First-principles data

Formula	Space group	Case	Theory	Remark	Result
orthorhombic HfZr2TiN2(010) surface	Amm2, No. 38	3.8 Å thick layer	vdW-DF-C09	-	N(E) within ~0.2 eV of E_F 0.951 states/eV per atom
tetragonal TiVMnFe(110) surface	P4mm, No. 99	4.1 Å thick layer	GGA-PBEsol	doubtful	work function φ 4.45 eV
monoclinic Al5Cu2Ni3	C2/m, No. 12	-	GGA-PBE	-	mean separation ⟨d⟩ between copper and its 10 closest neighbors 2.555 Å; mean separation ⟨d⟩ between nickel and its 10 closest neighbors 2.525 Å
hexagonal TiAl (titanium monoaluminide)	P-6m2, No. 187	(11-20) slab, 8.5 Å thick layer	r²SCAN	doubtful: it includes the strain energy of another functional's geometry	surface energy per unit area 1.60 J m-2
rhombohedral PbMg3Se2Te2	R3m, No. 160	Ag replacing Mg (site 1 of 3), 1 of 12 replaced	rSCAN	doubtful	net spin magnetization integrated over the cell 0.916 μB
monoclinic WMoSe2Te2	Pm, No. 6	Fe replacing Mo, 1 of 4 replaced	rev-vdW-DF2	-	net spin magnetization integrated over the cell 2 μB; maximum spin magnetic moment on a single atom 1.420 μB
tetragonal NbC (niobium(IV) carbide)	I4/mmm, No. 139	S replacing C, doped with 6.25% sulfur and biaxially strained by +1.6% in the (001) plane	GGA-PBEsol	-	unit-cell edge length a 3.196 Å; lattice constant c 4.482 Å; avg. dopant–NN distance (6 neighbors) 2.460 Å; change in average atomic volume 1.389 %
orthorhombic CeLaTe6	Amm2, No. 38	2D slab, 1-layer-thick film	PBE+D3	doubtful: it includes the strain energy of another functional's geometry	formation energy per atom -0.95 eV atom⁻¹
tetragonal Sr2AsH	P4/mmm, No. 123	-	GGA-PBEsol	-	N(E) within ~0.4 eV of E_F 0.068 states/eV per atom
In3AlAs3Sb	R3m	neutral Al-on-Sb antisite, 32-atom cell, from the pure elements	MACE-MPA-0 (machine-learned potential)	-	ΔE_f 1.11 eV
tetragonal Sr2ZrSnO6(100) surface	P4/mbm, No. 127	8.7 Å thick layer	GGA-PBE	-	electron affinity χ 3.70 eV
monoclinic GeSi2C2Sn	Cm, No. 8	-	PET-OMat-S (machine-learned potential)	-	bulk modulus B_0 118 GPa
monoclinic Ge3Sb2S3Te3	Cm, No. 8	-	r²SCAN	-	mean separation ⟨d⟩ between sulfur and its 2 closest neighbors 2.522 Å
tetragonal Sr2ZrTiO6	I4/m, No. 87	N replacing O (4-fold site), 8.33% N substitution	GGA-PBEsol	-	unit-cell edge length a 5.643 Å; lattice constant c 8.102 Å; avg. dopant–NN distance (2 neighbors) 2.058 Å; change in average atomic volume 1.076 %
rhombohedral In2PSb	R3m, No. 160	-	r²SCAN	-	N(E) within ~0.4 eV of E_F 0.041 states/eV per atom
Pb2SSe	P3m1	(11-20) surface, 6.3 Å film	GGA-PBEsol	-	electron affinity χ 4.18 eV
trigonal GaAl2Sb3	P3m1, No. 156	neutral Ga-on-Al antisite defect (site 2 of 2), 24-atom host supercell, chemical potentials taken from the elemental phases	GGA-PBEsol	-	ΔE_f 0.00 eV
cubic perovskite strontium titanium oxide	-	neutral Ti vacancy, 40-atom simulation cell	GGA-PBEsol	-	mean outward relaxation of the nearest neighbours around the defect 0.079 Å; largest atomic shift in the host crystal 0.125 Å
cubic SiS2 (silicon(IV) sulfide)	Pa-3, No. 205	(001) slab, 5.7 Å thick layer	GGA-PBEsol	doubtful: the cells may differ in a second way, such as a distortion that only some of them made, so their differences needn't come from the stated change	surface energy per unit area -0.37 J m-2
trigonal Ga2SeS	P3m1, No. 156	2D slab, 3L	HSE06@PBE	doubtful	electron affinity χ 3.75 eV
triclinic Sb4S3Te3	P-1, No. 2	neutral S interstitial, 30-atom host supercell, chemical potentials taken from the elemental phases	GGA-PBEsol	-	ΔE_f 1.82 eV
tetragonal Ga3NSb2(100) surface	I-4m2, No. 119	7.8 Å thick layer	MACE-MPA-0 (machine-learned potential)	-	surface energy per unit area 0.18 J m-2
AuCu2Sn	Ama2	(100) surface, 4.4 Å film	SevenNet-l3i5 (machine-learned potential)	-	surface energy per unit area 0.73 J m-2
cubic AgCo3(111) surface	Pm-3m, No. 221	4.3 Å thick layer	PET-OMat-S (machine-learned potential)	-	surface energy per unit area 1.36 J m-2